Computed values

* Ir(100) slab, initially bare, with F surface coverage of 27.2 atoms per square nanometre, in-plane supercell area: 1.18 nm2: r2SCAN+rVV10 (remark: a rebuilt layer, which a real surface needn't reach; from a provisional projection) mean F-Ir ICOHP for added F bonded to 2 Ir -2.59 eV, avg. F-Ir bond order from ICOBI, added F on 2 Ir 0.30